DFT results

Formula & Space group & System & Theory & Remark & Result & experiment \\
\hline
Pb3HfSn2O9 & Cmmm & on the lattice of Pb3HfTi2O9 & PBE & doubtful & mean electron effective mass 0.28 electron masses & - \\
NbMoRu6 & P4/mmm & +3% biaxial strain in the (001) plane, other dimensions held & r2SCAN & - & calculated band gap 0.0 eV & - \\
ilmenite CdTiO3 & R-3 & +1% biaxial strain in the (0001) plane & PBEsol & - & lattice constant a 5.294 Å; lattice constant c 14.70 Å; density 5.817 g/cm³; mean distance to the nearest neighbour 1.957 Å; shortest distance from Cd to its first shell of neighbours 2.227 Å; longest distance from Cd to its first shell of neighbours 2.419 Å & unstrained CdTiO3 (ilmenite, R-3): a = 5.248, c = 14.906 Å (low-temperature form), density 5.8 g/cm³ \\
TiTaO$_4$ & Cmmm & - & PBEsol & - & density of states within about 0.2 eV of the Fermi level 0.539 states/eV per atom; spin polarisation near the Fermi level 37.77 %; largest spin moment on one atom 0.394 μB & - \\
Cd$_7$HgS$_8$ & Cm & (010) in-plane biaxial strain of +2% & PBEsol & - & calculated smallest direct gap 0.694 eV & - \\
Mg$_2$BiSbN$_4$ & I-4m2 & - & PBEsol & - & calculated band gap 0.0 eV & - \\
cubic sodium tantalate & Pm-3m & under 4 GPa & PBE & doubtful & mean electron effective mass 0.41 electron masses & - \\
W$_2$MoSi$_6$ & C222 & (100) in-plane biaxial strain of -1.6% & r2SCAN & - & longest distance from Mo to its first shell of neighbours 2.638 Å; strain normal to the (100) plane 0.803 % & - \\
HfZrTiN$_3$ & P3m1 & +0.8% axial strain in the [11-20] direction & PET-OMat-S (machine-learned potential) & - & volume 11 Å³ per atom & - \\
ScGa$_2$AlO$_6$ & R3 & - & SevenNet-l3i5 (machine-learned potential) & - & volume 10 Å³ per atom & - \\
SnGeSi$_2$O$_8$ & Cmm2 & (100) in-plane biaxial strain of +1.6% & PBEsol+D3 & - & mean electron effective mass 0.28 electron masses & - \\
Ag$_2$GeWSe$_6$ & R3 & - & PBE & doubtful: it includes the strain energy of another functional's geometry & formation energy -0.1 eV per atom & - \\
hexagonal tungsten carbide & - & - & LDA & without LO-TO splitting & highest zone-center phonon frequency 631 cm⁻¹ & - \\
CoAu & R-3m & - & PET-OMat-S (machine-learned potential) & - & volume 15 Å³ per atom & - \\
Ag$_2$BiGaO$_4$ & P-3m1 & - & r2SCAN & - & volume 15 Å³ per atom & - \\
Pt$_6$GeSi$_2$ & P-62m & - & SCAN & doubtful: it includes the strain energy of another functional's geometry & formation energy -0.6 eV per atom & - \\
In$_4$Se$_3$S & - & 2D sheet, in-plane ε$_{xx}$ = ε$_{yy}$ = +0.8% & r2SCAN & - & mean electron effective mass 0.21 electron masses & - \\
SnSiS$_2$Se$_2$ & - & 2D sheet & LDA & doubtful & electron affinity 6.1 eV & - \\
NbWO$_5$ & Amm2 & (001) in-plane biaxial strain of +1.2% & PBEsol & - & longest distance from Nb to its first shell of neighbours 2.005 Å; strain normal to the (001) plane -0.882 % & - \\
Sb$_2$S$_2$Te & I4$_1$md & - & HSE06@PBE & - & calculated band gap 1.9 eV & - \\
La$_2$FeO$_4$ & Cmce & - & PBE+U & - & volume 15 Å³ per atom & - \\
GeSSe & P3m1 & - & PBE+D3 & - & shear modulus (Hill average) 19.40 GPa; Young's modulus (Hill average) 49.21 GPa; elastic constant C11 118.9 GPa; elastic constant C12 41.70 GPa; elastic constant C13 12.81 GPa; elastic constant C33 29.48 GPa & - \\
TiSiC2 & P63mc & - & PBE & doubtful & hole mass (harmonic mean over directions) 0.598 m_e & - \\
GePb2C2 & R3m & - & rVV10 & - & volume 22 Å³ per atom & - \\